Calculated properties

tetragonal (P42/nmc) HfO<sub>2</sub> co-doped with 6.25 at.% Al and 3.12 at.% Mo (cation basis), zero stress, one Hf<sub>29</sub>Al<sub>2</sub>MoO<sub>64</sub> special quasirandom structure (SQS) by DFT-r2SCAN (remark: the same calculation in r2SCAN+rVV10 missed its lab check; the tetragonal cell is distorted, and is tetragonal only on average; functionals disagree widely) → mean strain-clamped static permittivity, electronic plus ionic 25.1, minimum principal static dielectric constant (clamped, constant strain) 16.9, middle eigenvalue of the static dielectric tensor at fixed strain 26.7, largest principal low-frequency dielectric constant, clamped (fixed strain) 31.6
polar Pca2₁ ZrO<sub>2</sub> with cation-site fractions of 3.12% Sr and 6.25% Nb, zero stress, one Zr<sub>29</sub>Nb<sub>2</sub>SrO<sub>64</sub> special quasirandom structure (SQS) by DFT-HSE06 → mean strain-clamped static permittivity, electronic plus ionic 26.5, static relative permittivity ε<sub>r</sub> along the long axis a at constant strain 22.1, ε<sub>22</sub>^S (static) 29.1, static dielectric tensor component ε<sub>33</sub> at fixed strain, with 3 along the polar axis c 28.2
perovskite BaTiO3 with 1 Y for Ba and 1 Al for Ti in 8 formula units, one quasi-random cell, stress-free, space group Cm, pseudocubic axes a ≤ b ≤ c, single domain at 0 K and fixed strain by r²SCAN+rVV10 with PBEsol's Born charges and ε∞ (remark: this method missed its lab check; the cell is polar, so this may be a frozen ferroelectric's response) → mean zero-frequency dielectric permittivity ε(0) 104, ε<sub>a</sub>(0) 132, static dielectric constant along b 132, ε<sub>c</sub>(0) 47.9
anatase cell of 16 TiO<sub>2</sub> units with 1 Nd and 1 Ta occupying Ti positions, lowest-energy arrangement found, stress-free relaxation, space group Pm, anatase axes a ≤ b, mechanically clamped single domain at 0 K by DFT (LDA) (remark: the same calculation in r2SCAN+rVV10 missed its lab check; a very soft mode makes the permittivity uncertain along one axis; functionals disagree over twofold along one direction; functionals disagree on whether it's polar; the cell is polar, so this may be a frozen ferroelectric's response) → mean zero-frequency dielectric permittivity ε(0) 129, ε<sub>a</sub>(0) 37.8, static dielectric constant along b 325, ε<sub>c</sub>(0) 23.8
tetragonal (P42/nmc) ZrO2 with Sc on 12.5% of the cation sites and compensating vacancies on 3.12% of the O sites, clamped to the polar phase's (111) plane at -2% biaxial strain, in its own lowest orientation, one quasi-random Zr28Sc4O62 cell by r²SCAN+rVV10 (remark: this method missed its lab check) → mean strain-clamped static permittivity, electronic plus ionic 33.3, static ε<sub>zz</sub> at fixed strain, z along the film normal and the fourfold axis at about 55° to z 36.1, minimum principal static dielectric constant (clamped, constant strain) 20.7, middle eigenvalue of the static dielectric tensor at fixed strain 38.6, largest principal low-frequency dielectric constant, clamped (fixed strain) 40.7
Ruddlesden-Popper phase Sr<sub>5</sub>Ti<sub>4</sub>O<sub>13</sub> with 1 K-for-Sr and 1 Ta-for-Ti substitutions per 2 formula units, lowest-energy arrangement among those sampled, no residual stress, space group C2, a ≤ b on the ideal RP lattice, single domain, 0 K, constant-strain conditions by DFT (LDA) (remark: the same calculation in r2SCAN+rVV10 missed its lab check; the cell is polar, so this may be a frozen ferroelectric's response) → mean zero-frequency dielectric permittivity ε(0) 96.4, ε<sub>a</sub>(0) 129, static dielectric constant along b 132, ε<sub>c</sub>(0) 28.1
t-HfO<sub>2</sub>:Eu (P42/nmc) with 18.8% Eu on the cation sublattice and 4.69% charge-compensating V_O on the O sublattice, zero stress, one Hf<sub>26</sub>Eu<sub>6</sub>O<sub>61</sub> special quasirandom structure (SQS) by r²SCAN+rVV10 (remark: this method missed its lab check; the tetragonal cell is distorted, and is tetragonal only on average; the atoms moved further after the cell was relaxed, which leaves some stress; nearer to cubic than to tetragonal) → mean strain-clamped static permittivity, electronic plus ionic 25.3, minimum principal static dielectric constant (clamped, constant strain) 22.9, middle eigenvalue of the static dielectric tensor at fixed strain 25.7, largest principal low-frequency dielectric constant, clamped (fixed strain) 27.5
t-Hf<sub>0.5</sub>Zr<sub>0.5</sub>O<sub>2</sub>:Ho (P42/nmc) with 12.5% Ho on the cation sublattice and 3.12% charge-compensating V_O on the O sublattice, zero stress, one Hf<sub>14</sub>Zr<sub>14</sub>Ho<sub>4</sub>O<sub>62</sub> special quasirandom structure (SQS) by DFT-r2SCAN (remark: the same calculation in r2SCAN+rVV10 missed its lab check; the tetragonal cell is distorted, and is tetragonal only on average) → mean strain-clamped static permittivity, electronic plus ionic 38.7, minimum principal static dielectric constant (clamped, constant strain) 24.8, middle eigenvalue of the static dielectric tensor at fixed strain 37.9, largest principal low-frequency dielectric constant, clamped (fixed strain) 53.4
tetragonal P42/nmc phase of ZrO<sub>2</sub> with Sr on 3.12% of the cation sublattice, 1.56% of O sites vacant for charge compensation and a further 1.56% vacant without compensation, zero stress, one Zr<sub>31</sub>SrO<sub>62</sub> special quasirandom structure (SQS) by DFT-HSE06 (remark: the same calculation in r2SCAN+rVV10 missed its lab check) → mean strain-clamped static permittivity, electronic plus ionic 61.5, minimum principal static dielectric constant (clamped, constant strain) 21.7, middle eigenvalue of the static dielectric tensor at fixed strain 71.2, largest principal low-frequency dielectric constant, clamped (fixed strain) 91.8
aluminum and titanium co-doped monoclinic Hf<sub>0.5</sub>Zr<sub>0.5</sub>O<sub>2</sub> (P21/c) on 6.25% and 3.12% of cation sites respectively, with 1.56% of O sites vacant for charge compensation, zero stress, one Zr<sub>15</sub>Hf<sub>14</sub>Al<sub>2</sub>TiO<sub>63</sub> special quasirandom structure (SQS) by DFT (LDA) → mean strain-clamped static permittivity, electronic plus ionic 18.7, minimum principal static dielectric constant (clamped, constant strain) 15.4, middle eigenvalue of the static dielectric tensor at fixed strain 19.3, largest principal low-frequency dielectric constant, clamped (fixed strain) 21.4
tetragonal (P42/nmc) ZrO<sub>2</sub> co-doped with 3.12 at.% Ca and 3.12 at.% W (cation basis), zero stress, one Zr<sub>30</sub>CaWO<sub>64</sub> special quasirandom structure (SQS) by r²SCAN+rVV10 (remark: this method missed its lab check) → mean strain-clamped static permittivity, electronic plus ionic 46.3, minimum principal static dielectric constant (clamped, constant strain) 21.1, middle eigenvalue of the static dielectric tensor at fixed strain 54.6, largest principal low-frequency dielectric constant, clamped (fixed strain) 63.2
tetragonal (P42/nmc) ZrO<sub>2</sub> co-doped with 6.25 at.% Sr and 6.25 at.% W (cation basis), zero stress, one Zr<sub>28</sub>Sr<sub>2</sub>W<sub>2</sub>O<sub>64</sub> special quasirandom structure (SQS) by DFT-PBEsol (remark: the same calculation in r2SCAN+rVV10 missed its lab check) → mean strain-clamped static permittivity, electronic plus ionic 43.9, minimum principal static dielectric constant (clamped, constant strain) 26.3, middle eigenvalue of the static dielectric tensor at fixed strain 48.5, largest principal low-frequency dielectric constant, clamped (fixed strain) 56.9